Computed values

Calculations on the strontium ruthenium oxide SrRu3O6 in #12 with r2SCAN meta-GGA yield a bulk modulus of 103 GPa. Calculations on AlO(OH) in P63mc with r2SCAN+rVV10 yield a bulk modulus of 134 GPa. As measured, AlO(OH) (phase not stated) has a bulk modulus of 134 GPa. Calculations on Zr8AgAl2Pb4N4 in #6 with DFT (PBEsol) yield a bulk modulus of 102 GPa. With r2SCAN+U+rVV10, we obtain for TlNi2GeO3(AsO4) in P31c a bulk modulus of 125 GPa. Calculations on Ba7Bi3 in I4/mmm with r2SCAN+rVV10 yield a bulk modulus of 21 GPa. Calculations on Sc5GeS4 in #87 with r2SCAN meta-GGA yield a bulk modulus of 98 GPa. Calculations on K3Pd8Hg in P63/mmc with r2SCAN meta-GGA yield a bulk modulus of 80 GPa. With r2SCAN meta-GGA, we obtain for Gd2Th2UO10 in R-3m a bulk modulus of 183 GPa. With r2SCAN meta-GGA, we obtain for SrTa2O6 in P42/mnm a bulk modulus of 184 GPa. Calculations on ThSiS4 in #88 with DFT (PBEsol) yield a bulk modulus of 91 GPa. With r2SCAN+rVV10, we obtain for Ba4Zn5As4O3 in #119 a bulk modulus of 65 GPa. Calculations on the palladium boride Pd15B2 in #143 with r2SCAN meta-GGA yield a bulk modulus of 178 GPa. With r2SCAN+rVV10, we obtain for NH4C4H4(CH2O2N) in P-1 a bulk modulus of 33 GPa. Calculations on KDyP2O7·2H2O in P21/c with r2SCAN meta-GGA yield a bulk modulus of 45 GPa. With r2SCAN+U+rVV10, we obtain for copper(II) hydrogen sulfate in #14 a bulk modulus of 37 GPa. Calculations on the tantalum niobium selenide TaNb5Se8 in #6 with r2SCAN meta-GGA yield a bulk modulus of 78 GPa.